Ca3ZnF8 (Pm-3m) by GGA-PBEsol (remark: doubtful: the cell and its end members may not have kept one structure) => energy of mixing from CaF2 and ZnF2 in the Fm-3m structure 27.68 meV/atom